{"formula": "SnGe4S2Se3", "sg": "R3m", "xc": "r2SCAN", "remark": "doubtful: it includes the strain energy of another functional's geometry", "ΔH_f [eV per atom]": -0.20}
{"formula": "YLuSc2InN5", "sg": "C2", "xc": "r2SCAN", "V/N [Å³ per atom]": 12.8}
{"formula": "RhNiP", "sg": "P31m", "case": "As_{P} defect (3-fold site), 1 of 9 replaced", "xc": "r2SCAN", "substitution energy E_sub [eV]": 0.67}
{"formula": "MgNbPd6", "sg": "P4/mmm", "case": "neutral Mg vacancy, 32-atom cell", "xc": "r2SCAN", "DOS near E_F (about ±0.4 eV) [states/eV per atom]": 0.633}
{"formula": "CaMgSn6", "sg": "P4/mmm", "case": "neutral Va_{Sn} defect (next to 2 Ca, 2 Mg and 8 Sn), simulation box of 32 atoms", "xc": "LDA", "DOS near E_F (about ±0.4 eV) [states/eV per atom]": 0.480}
{"formula": "Tl2ReCl6", "sg": "Fm-3m", "case": "Cd substituting for Tl, 1 in 8", "xc": "DD-RSH-CAM", "remark": "not the ground state", "total spin moment per cell [Bohr magnetons]": 5, "maximum local spin moment [Bohr magnetons]": 0.962}
{"formula": "V4Pt5Pd", "sg": "P4/mmm", "xc": "r2SCAN", "ΔH_f [eV per atom]": -0.56}
{"formula": "ScRhGa5", "sg": "P4/mmm", "case": "Ni substituting for Rh, 1 in 4", "xc": "r2SCAN", "substitution energy E_sub [eV]": 0.74}
{"formula": "Ni2Cu", "sg": "I41/amd", "xc": "PBEsol", "DOS near E_F (about ±0.4 eV) [states/eV per atom]": 1.382, "spin polarisation in the vicinity of the Fermi level [%]": -43.12, "maximum local spin moment [Bohr magnetons]": 0.473}
{"formula": "Ti2Ta2AlC3", "sg": "P3m1", "case": "O substituting for C (site 4 of 6), 16.7% O", "xc": "WC+SOC", "DOS near E_F (about ±0.4 eV) [states/eV per atom]": 0.354}
{"formula": "Cs2PoCl2Br4", "sg": "I4/mmm", "case": "(101) slab, 18.8-Å-thick slab", "xc": "HSE06", "γ_surf [J/m^2]": 0.04}
{"formula": "Ca2Au2Zn", "sg": "P4/mbm", "case": "(100) surface, 11.0 Å film", "xc": "r2SCAN", "workfunction [eV]": 2.79}
{"formula": "Ga3PAs2", "sg": "C222", "case": "neutral Va_{P} defect, 24-atom supercell, elemental reference states", "xc": "LDA", "remark": "doubtful: it includes the strain energy of another functional's geometry", "formation energy [eV]": 3.30}
{"formula": "SrPdAuAs2", "sg": "P4/nmm", "case": "(100) slab, 8.9-Å-thick slab", "xc": "HSE06", "remark": "doubtful: it includes the strain energy of another functional's geometry", "γ_surf [J/m^2]": 0.72}
{"formula": "InGaAl4N2P4", "sg": "Cm", "xc": "PBEsol", "V/N [Å³ per atom]": 17.4}
{"formula": "KNa2CrO4", "sg": "I-42m", "xc": "PBEsol", "DOS near E_F (about ±0.4 eV) [states/eV per atom]": 0.334, "spin polarisation in the vicinity of the Fermi level [%]": 98.61, "maximum local spin moment [Bohr magnetons]": 0.774}
{"formula": "HfZr3P4", "sg": "P3m1", "case": "neutral Va_{Zr} defect (site 3 of 3), simulation box of 32 atoms", "xc": "OFR2", "DOS near E_F (about ±0.4 eV) [states/eV per atom]": 0.361}
{"formula": "InSb5Te9", "sg": "Cm", "case": "isolated sheet, 2L", "xc": "r2SCAN+D3(BJ)", "cleavage energy [J/m^2]": 0.34}
{"formula": "RbGaSbH", "sg": "P3m1", "case": "neutral Rb_{i} defect, 36-atom supercell, elemental reference states", "xc": "LDA", "remark": "doubtful: it includes the strain energy of another functional's geometry", "formation energy [eV]": 1.25}
{"formula": "Ir3RhIn4", "sg": "I4/mmm", "case": "neutral Va_{Ir} defect (14-fold site), 32-atom supercell, elemental reference states", "xc": "r2SCAN+SOC", "remark": "doubtful: it includes the strain energy of another functional's geometry", "formation energy [eV]": -0.32}
{"formula": "Ni9Ag2AuC3", "sg": "P-3m1", "xc": "SevenNet-0 (machine-learned potential)", "isotropic shear modulus μ (Hill approximation) [GPa]": 31.75, "polycrystalline Young's modulus (Hill) [GPa]": 89.92, "maximum phonon frequency at Γ (simulation cell) [1/cm]": 526.7, "mixing enthalpy with respect to Pm-3m Ni3AuC and Pm-3m Ni3AgC [meV/atom]": -0.926, "polycrystalline Poisson's ratio ν (Hill average)": 0.416, "longitudinal wave velocity of the polycrystalline aggregate [km s⁻¹]": 4.810}
{"formula": "CaPtAs", "sg": "Pmc21", "case": "(110) slab, 3.9-Å-thick slab", "xc": "HSE06", "E_vac − E_VBM [eV]": 2.93}
{"formula": "MgLa2YO", "sg": "P4/mmm", "xc": "r2SCAN", "DOS near E_F (about ±0.4 eV) [states/eV per atom]": 0.806}
{"formula": "Y3GeTe2", "sg": "C2/m", "case": "P_{Te} defect (site 1 of 3), 1 of 12 replaced", "xc": "r2SCAN", "DOS near E_F (about ±0.4 eV) [states/eV per atom]": 0.290}